Computed values

One He atom in non-crystalline Ta3N5 (at one cell's bottleneck, in a ring of 5 Ta and 5 N atoms, centred 1.65 Å from the nearest atom of the undisturbed glass, closest contact He to Ta 2.02 Å) was studied in transition-state theory on r2SCAN+rVV10 (remark: not checked against measurements; a learned potential made the glass; bonds of the glass change; uncertain by an order of magnitude or more; a real film may be far more permeable), where its common logarithm of that cell's permeation coefficient in mol/(m s Pa) for a dilute gas at 25 °C equals -44.4, its common logarithm of that cell's permeation coefficient in mol/(m s Pa) for a dilute gas at 200 °C equals -33.0 and its common logarithm of that cell's permeation coefficient in mol/(m s Pa) for a dilute gas at 400 °C equals -27.3. Within transition-state theory on r2SCAN+rVV10, one N2 molecule in non-crystalline MgSiO3 (at the limiting aperture of a single model cell, centered 1.22 Å from the closest atom of the undeformed glass, with a nearest contact of 2.15 Å from diffusant N to network Mg) (remark: not checked against measurements; a learned potential made the glass; bonds of the glass change; counted from a lower form of the glass; uncertain by an order of magnitude or more; a real film may be far more permeable) is found to have a common logarithm of that cell's permeation coefficient in mol/(m s Pa) for a dilute gas at 25 °C of -66.0, a common logarithm of that cell's permeation coefficient in mol/(m s Pa) for a dilute gas at 200 °C of -47.5, a common logarithm of that cell's permeation coefficient in mol/(m s Pa) for a dilute gas at 400 °C of -38.0 and a common logarithm of that cell's permeation coefficient in mol/(m s Pa) for a dilute gas at 900 °C of -28.4. Within transition-state theory on PBE0-D3(BJ) on r2SCAN+rVV10 geometries, one H2 molecule in non-crystalline CaMgSi2O6 (remark: not checked against measurements; a learned potential made the glass; uncertain by an order of magnitude or more; a real film may be far more permeable; in some cells a lower path may be missing, or one of the path's saddles is unconfirmed, so the barrier may be too low) is found to have a log10 permeability in mol/(m s Pa) at 25 °C (dilute-gas limit, median of 5 cells) of -30.1, a log10 permeability in mol/(m s Pa) at 200 °C (dilute-gas limit, median of 5 cells) of -24.1, a log10 permeability in mol/(m s Pa) at 400 °C (dilute-gas limit, median of 5 cells) of -21.0 and a log10 permeability in mol/(m s Pa) at 900 °C (dilute-gas limit, median of 5 cells) of -17.9. Within transition-state theory on PBE0-D3(BJ) on r2SCAN+rVV10 geometries, one HCl molecule in non-crystalline GeSe2 (remark: not checked against measurements; a learned potential made the glass; may hold only below about 10^4 Pa; uncertain by an order of magnitude or more; a real film may be far more permeable; in some cells the gas only turns or shifts at the saddle, or the barrier is only a lower bound for its path, or a lower path may be missing, or the top is approximate, as no saddle converged, or one of the path's saddles is unconfirmed, so the barrier may be too low) is found to have a log10 permeability in mol/(m s Pa) at 25 °C (dilute-gas limit, median of 5 cells) of -22.9. One HCl molecule in non-crystalline TiSi2O6 was studied in transition-state theory on PBE0-D3(BJ) on r2SCAN+rVV10 geometries (remark: not checked against measurements; a learned potential made the glass; for the intact gas, which may also react with the glass; uncertain by an order of magnitude or more; a real film may be far more permeable; in some cells counted from a lower form of the glass), where its log10 permeability in mol/(m s Pa) at 200 °C (dilute-gas limit, median of 5 cells) equals -31.7, its log10 permeability in mol/(m s Pa) at 400 °C (dilute-gas limit, median of 5 cells) equals -26.8 and its log10 permeability in mol/(m s Pa) at 900 °C (dilute-gas limit, median of 5 cells) equals -21.8. Within transition-state theory on r2SCAN+rVV10, one He atom in non-crystalline Hf2Si2O5N2 (at one cell's bottleneck, in a ring of 2 Hf, 2 Si, 2 N and 2 O atoms, centred 1.84 Å from the nearest atom of the undisturbed glass, closest contact He to O 2.06 Å) (remark: not checked against measurements; a learned potential made the glass; uncertain by an order of magnitude or more; a real film may be far more permeable) is found to have a common logarithm of that cell's permeation coefficient in mol/(m s Pa) for a dilute gas at 25 °C of -41.9, a common logarithm of that cell's permeation coefficient in mol/(m s Pa) for a dilute gas at 200 °C of -31.3, a common logarithm of that cell's permeation coefficient in mol/(m s Pa) for a dilute gas at 400 °C of -26.0 and a common logarithm of that cell's permeation coefficient in mol/(m s Pa) for a dilute gas at 900 °C of -20.6. Within transition-state theory on r2SCAN+rVV10, one triplet O2 molecule in non-crystalline HfAl2O5 (at one cell's bottleneck, in a ring of 3 Al, 1 Hf and 4 O atoms, centred 1.84 Å from the nearest atom of the undisturbed glass, closest contact O to O 2.11 Å) (remark: not checked against measurements; a learned potential made the glass; bonds of the glass change; the search can miss sites where the gas takes an electron or reacts; for the intact gas, which may also react with the glass; the gas is partly an ion, which semilocal DFT favours; some of the gas's spin passes to the glass; another electronic state may be lower; a lower path may be missing; uncertain by an order of magnitude or more; a real film may be far more permeable) is found to have a common logarithm of that cell's permeation coefficient in mol/(m s Pa) for a dilute gas at 25 °C of -72.1, a common logarithm of that cell's permeation coefficient in mol/(m s Pa) for a dilute gas at 200 °C of -51.4 and a common logarithm of that cell's permeation coefficient in mol/(m s Pa) for a dilute gas at 400 °C of -40.8. Within transition-state theory on r2SCAN+rVV10, one triplet O2 molecule in non-crystalline Ta2O5 (closest guest–host pair O···O at 2.29 Å, in one cell's bottleneck centred 2.19 Å from the nearest atom of the glass without the guest) (remark: not checked against measurements; a learned potential made the glass; bonds of the glass change; the search can miss sites where the gas takes an electron or reacts; the gas only turns or shifts at the saddle; the top is approximate, as no saddle converged; uncertain by an order of magnitude or more; a real film may be far more permeable) is found to have a common logarithm of that cell's permeation coefficient in mol/(m s Pa) for a dilute gas at 25 °C of -50.4, a common logarithm of that cell's permeation coefficient in mol/(m s Pa) for a dilute gas at 200 °C of -37.4 and a common logarithm of that cell's permeation coefficient in mol/(m s Pa) for a dilute gas at 400 °C of -30.8.